LAK gives CuAu-ordered Ga0.5In0.5Sb a mean atomic volume of 34.1 Å3/atom.
GW (G0W0@PBE) gives hexagonal MoSTe (space group #186) a theoretical energy gap of 0.66 eV.
PBEsol gives orthorhombic InNi2Sb (space group #31) (remark: doubtful: it relaxed to a cell whose proportions differ from the given one's by over 8%) a mean atomic volume of 16.2 Å3/atom.
rSCAN predicts that orthorhombic ordered NbAs0.5P0.5 (space group #44) has a density of electronic states g(E) within roughly 0.4 eV on either side of the Fermi level of 0.257 states/eV per atom.
PBEsol predicts that marcasite-type FeSe2 (space group Pnnm) (remark: doubtful) has a mean electronic dielectric constant ε_∞ of 25.13 and a directionally averaged long-wavelength refractive index of 5.013.
SevenNet-0 (machine-learned potential) predicts that trigonal AsCoNiP (space group #156) (3 + 3 superlattice) has a heat of formation of -0.42 eV atom⁻¹.
r2SCAN predicts that Pd2SnGe (space group Pmn21) has a density of electronic states g(E) within roughly 0.4 eV on either side of the Fermi level of 0.258 states/eV per atom.
PBE+D3(BJ) gives a sheet of TaSe2 (two layers, turned 180°, Se over Ta) a theoretical energy gap of 0.00 eV.
PET-OMat-S (machine-learned potential) gives monoclinic Ge4Ni2PdPt (space group #6) (2 + 2 superlattice) a heat of formation of -0.37 eV atom⁻¹.
LDA gives trigonal CHfNTi (space group #156) (3 + 3 superlattice) a crystal density of 9.936 g/cm³, a mean nearest-neighbour (NN) spacing of 2.161 Å, a cell parameter a of 3.064 Å, a lattice parameter c of 15.56 Å, an average distance between N and its 6 nearest neighbours of 2.204 Å and an average distance between C and its 6 nearest neighbours of 2.185 Å.
revPBE predicts that bcc Cr has a theoretical energy gap of 0.00 eV. In the lab, Cr (Im-3m) shows a band gap of 0 eV (bcc, a metal, no gap).
PBEsol predicts that HfTiTaNbN4 (space group P2) (2 + 2 superlattice) has a density of electronic states g(E) within roughly 0.4 eV on either side of the Fermi level of 0.407 states/eV per atom.
PBEsol gives rhombohedral BiO3Ru (space group #161) a mean atomic volume of 11.8 Å3/atom.
SevenNet-l3i5 (machine-learned potential) gives rhombohedral Hg2SSe2TeZn2 (space group #160) (1 + 1 superlattice) a C44 of 13.62 GPa.
PBE+D3(BJ) gives a sheet of SbScSeTe2 (two layers, turned 180°, Se over a deeper Te) (remark: doubtful) an electron affinity χ of 5.27 eV.
PET-MAD-S 1.6 (machine-learned potential) gives YNbN2S (space group P-6m2) a mean atomic volume of 14.9 Å3/atom.